Computed values

compound & case & functional & remark & result \\
\hline
amorphous In-Zn-O with In:Zn = 2:1 & Zn atom (bonded to 4 O at 1.94 to 2.14 Å), non-defective cell, melt-quench realization 5 & HSE06 on r2SCAN geometries & such values missed their lab check; a learned potential made the glass & QCC C_Q for Zn-67 32.3 MHz \\
amorphous Ga-Zn-O with Ga:Zn = 1:5 & Zn atom (neighbours O at 1.90, 1.92 and 1.92 Å; nearest metal Zn at 3.12 Å; 2.57 Å from the defect) at an O vacancy (charge +2; the missing O was bonded to 1 Ga and 3 Zn; nearest metals Zn at 2.0 Å, Zn at 2.4 Å, Zn at 2.6 Å, Ga at 2.6 Å and Zn at 3.0 Å) & DFT-r2SCAN & such values missed their lab check; a learned potential made the glass & QCC C_Q for Zn-67 48.9 MHz; quadrupolar asymmetry 0.07 \\